Calculations on Si0.5Ge0.5(100)-(2×1), with one H on each dimer atom, after replacing 3.3 H per nm² by I (1.23 nm² cell) with r²SCAN+rVV10 (remark: from a provisional projection; one random arrangement of the alloy) yield a mean ICOHP of the intact back bonds to Ge, Si before the modification (surface Ge bonded to 1 I of the added atoms) of -5.16 eV and a mean ICOHP of the intact back bonds to Ge, Si after the modification (surface Ge bonded to 1 I of the added atoms) of -5.10 eV.